{"compound": "Cd8Te7S", "space_group": "P-42m", "system": "light: sun, lifetime: 1, gap: HSE06, bands: semilocal", "method": "HSE06, with r²SCAN's spin-orbit correction", "theoretical cell absorber Eg [eV]": 1.27}